First-principles data

| Compound | Symmetry | Method | Theoretical VBM–CBM gap [eV] |
|---|---|---|---|
| MgSnSb<sub>2</sub> (magnesium tin antimonide) | P-4m2 | r2SCAN meta-GGA | 0.00 |
| In<sub>2</sub>O<sub>2</sub>(CO<sub>3</sub>) | P1 | HSE06 hybrid DFT | 3.51 |
| Rb2O | Pnma | an optimally tuned hybrid with spin-orbit coupling | 4.22 |
| Rb<sub>2</sub>ZrPdAs<sub>2</sub> (rubidium zirconium palladium arsenide) | P4<sub>2</sub>/nmc | r2SCAN+rVV10 | 0.31 |
| spinel MgRh<sub>2</sub>O<sub>4</sub> | - | DD-r2SCANH with spin-orbit coupling | 3.30 |
| InHSeS | Cmc21 | HSE06 hybrid DFT | 2.18 |
| BaGa<sub>3</sub>SCl<sub>3</sub> | Pm-3m | HSE06 hybrid DFT | 1.15 |
| RbGeI3 | R3c | DD-RSH-CAM with spin-orbit coupling | 2.20 |